Formula  Space group  Theory  Result
Rb2CdP2S6  P21/c  r²SCAN+rVV10  electron m* at 9° relative to the a axis 0.66 m_0; m$_{e}$*[010] 0.85 m_0; electron effective mass m$_{e}$* at 9° from the (001) normal 1.4 m_0
Cs$_{3}$MoSe$_{3}$  C2/m, no. 12  r²SCAN+rVV10  electron effective mass m$_{e}$* at 9° from the (001) normal 1.5 m_0; m$_{e}$*[010] 2.8 m_0; electron m* at 9° relative to the a axis 3.4 m_0
N$_{12}$Pa$_{6}$U  R-3, no. 148  r2SCAN  m$_{n}$* parallel to the (001) plane 19 m_0; conduction-band effective mass along c 6.1 m_0
Au$_{2}$GaInO$_{6}$  C2/c, no. 15  r2SCAN  m$_{e}$*[010] 0.42 m_0; effective electron mass at 15° to the c direction 4.5 m_0; m$_{e}$* at 15° from the (100) plane normal 5.5 m_0
monoclinic KSrPSe4  P2_1/m  r²SCAN+rVV10  m$_{e}$*[010] 0.52 m_0; effective electron mass at 9° to the c direction 0.86 m_0; m$_{e}$* at 9° from the (100) plane normal 1.6 m_0
C$_{6}$H$_{6}$CuN$_{2}$O$_{4}$  C2/c, no. 15  r²SCAN+rVV10  m$_{e}$*[010] 46 m_0; effective electron mass at 3° to the c direction 48 m_0
BiFS  P6$_{3}$/mmc, no. 194  r2SCAN  m$_{n}$* parallel to the (001) plane 0.23 m_0; conduction-band effective mass along c 7.5 m_0
AgCsF$_{5}$  Immm, no. 71  r2SCAN  electron m* (∥ a) 0.049 m_0; conduction-band effective mass along c 17 m_0; m$_{e}$*[010] 32 m_0
CaCd$_{2}$F$_{9}$Tl$_{3}$  P-3m1, no. 164  r2SCAN  m$_{n}$* parallel to the (001) plane 0.57 m_0; conduction-band effective mass along c 0.53 m_0
Cu$_{2}$Na$_{2}$PaSe$_{4}$  C2/m, no. 12  r2SCAN  effective electron mass at 3° to the c direction 1.0 m_0; m$_{e}$* at 3° from the (100) plane normal 10 m_0; m$_{e}$*[010] 15 m_0
C$_{17}$H$_{13}$F$_{4}$NOS  P-1, no. 2  r²SCAN+rVV10  conduction-band effective mass at 11° from [1−10] 7.1 m_0; conduction-band effective mass at 15° from [110] 9.5 m_0
SrS3O10  P21/c  r2SCAN  conduction-band effective mass at 22° from [101] 0.87 m_0; m$_{e}$*[010] 1.0 m_0; conduction-band effective mass at 7° from [10−1] 1.0 m_0
Ba$_{2}$Li$_{2}$O$_{40}$P$_{12}$Pb$_{7}$  P-1, no. 2  r2SCAN  electron m* at 19° relative to the a axis 1.5 m_0; conduction-band effective mass at 19° from [1−10] 4.1 m_0; electron effective mass m$_{e}$* at 3° from the (001) normal 8.7 m_0
BaN$_{2}$SrZn  I4mm, no. 107  r2SCAN  m$_{n}$* parallel to the (001) plane 1.3 m_0; conduction-band effective mass along c 0.38 m_0
Rb3KAu2Bi2  Pm  r²SCAN+rVV10  m$_{e}$*[010] 0.25 m_0; m$_{e}$* at 4° from the (100) plane normal 0.45 m_0; effective electron mass at 4° to the c direction 0.51 m_0
Co$_{2}$O$_{7}$PV  Cm, no. 8  r²SCAN+U  m$_{e}$*[010] 5.3 m_0; electron m* at 3° relative to the a axis 8.2 m_0; electron effective mass m$_{e}$* at 3° from the (001) normal 39 m_0
RbS$_{2}$SeSn  P-1, no. 2  r²SCAN+rVV10  effective electron mass at 14° to the c direction 0.31 m_0; conduction-band effective mass at 22° from [110] 1.1 m_0; conduction-band effective mass at 12° from [1−10] 1.5 m_0
BKO$_{8}$S$_{2}$  P4/ncc, no. 130  r2SCAN  m$_{n}$* parallel to the (001) plane 0.61 m_0; conduction-band effective mass along c 0.59 m_0
La$_{4}$O$_{8}$S$_{4}$Ti$_{3}$  C2, no. 5  r2SCAN  m$_{e}$*[010] 0.79 m_0; electron m* (∥ a) 36 m_0
NNiO$_{5}$P  Pmn2$_{1}$, no. 31  r²SCAN+U+rVV10  conduction-band effective mass along c 4.3 m_0
tetragonal MoNd$_{2}$O$_{6}$  I4$_{1}$/acd, no. 142  r2SCAN  m$_{n}$* parallel to the (001) plane 2.8 m_0
NaO$_{6}$PW  P2$_{1}$/c, no. 14  r2SCAN  electron m* at 2° relative to the a axis 4.0 m_0; m$_{e}$*[010] 13 m_0; electron effective mass m$_{e}$* at 2° from the (001) normal 24 m_0
C9H17B10NO  P-1  r²SCAN+rVV10  conduction-band effective mass at 13° from [1−10] 4.5 m_0; conduction-band effective mass at 25° from [111] 9.0 m_0
CsAuPuTe3  P21/m  r²SCAN+rVV10  m$_{e}$*[010] 2.5 m_0; electron m* at 2° relative to the a axis 6.5 m_0; electron effective mass m$_{e}$* at 2° from the (001) normal 45 m_0
P$_{7}$Pb  P2$_{1}$/c, no. 14  r2SCAN  electron m* at 6° relative to the a axis 0.40 m_0; m$_{e}$*[010] 1.1 m_0; electron effective mass m$_{e}$* at 6° from the (001) normal 1.3 m_0
GaO$_{4}$SiTl  P31c, no. 159  r2SCAN  m$_{n}$* parallel to the (001) plane 0.82 m_0; conduction-band effective mass along c 0.79 m_0
Ga$_{2}$SnTe  I-42d, no. 122  r²SCAN+rVV10  m$_{n}$* parallel to the (001) plane 0.036 m_0; conduction-band effective mass along c 0.033 m_0
C$_{17}$H$_{23}$Cl$_{2}$N$_{3}$O$_{2}$Zn  P1, no. 1  r²SCAN+rVV10  electron m* (∥ a) 2.7 m_0; effective mass of electrons at an angle of 14° to the crystallographic b axis 13 m_0
Ba5TiN4F2  Amm2  r2SCAN  m$_{e}$*[010] 0.52 m_0; electron m* (∥ a) 1.2 m_0; conduction-band effective mass along c 1.6 m_0
C$_{9}$H$_{7}$BN$_{10}$  P-1, no. 2  r²SCAN+rVV10  conduction-band effective mass at 9° from [110] 5.1 m_0; conduction-band effective mass at 3° from [1−10] 24 m_0; electron effective mass m$_{e}$* at 3° from the (001) normal 36 m_0
Cd$_{2}$H$_{2}$Mg$_{2}$O$_{5}$  P-3m1, no. 164  r²SCAN+rVV10  m$_{n}$* parallel to the (001) plane 0.30 m_0; conduction-band effective mass along c 0.75 m_0
Br$_{6}$In$_{2}$NaY  R3, no. 146  r²SCAN+rVV10  m$_{n}$* parallel to the (001) plane 1.6 m_0; conduction-band effective mass along c 0.66 m_0